Simulation summary

- zinc-blende CdS: PBEsol0 G_H 18.89 GPa, VRH Young's modulus 51.78 GPa, c11 80.40 GPa, c12 59.67 GPa, c44 28.23 GPa, ν_H 0.370 [observed: CdS (P63mc): shear modulus 15 GPa; CdS (hexagonal, P63mc): Young's modulus 42 GPa (293 K, polycrystal average from single-crystal data), Poisson's ratio 0.38 (polycrystal, 293 K)]
- Sn4Si3Ge (space group P3m1, trigonal): GFN1-xTB (tight binding) G_H 22.32 GPa, VRH Young's modulus 60.42 GPa, highest Γ-point phonon frequency of the simulation cell 481.1 cm^-1, energy of mixing ΔE_mix (reference states: SnGe and SnSi, both in space group P63/mmc) -43.44 meV/atom, ν_H 0.354, theoretical Vickers hardness (H_v, empirical model) 3.370 GPa
- CdNa2Br3Cl (space group Amm2, orthorhombic): PET-OMAD-S (machine-learned potential) G_H 8.56 GPa, VRH Young's modulus 21.61 GPa, highest Γ-point phonon frequency of the simulation cell 187.2 cm^-1, energy of mixing ΔE_mix (reference states: Na2CdBr4 and Na2CdCl4, both in space group Cmmm) 5.533 meV/atom, ν_H 0.262, polycrystalline longitudinal sound velocity 2.703 km/s
- CuK2Rb3P2 (space group R-3m, rhombohedral): HSE06 hybrid DFT G_H 9.15 GPa, VRH Young's modulus 23.77 GPa, c11 36.66 GPa, c12 14.55 GPa, c13 5.96 GPa, c33 51.09 GPa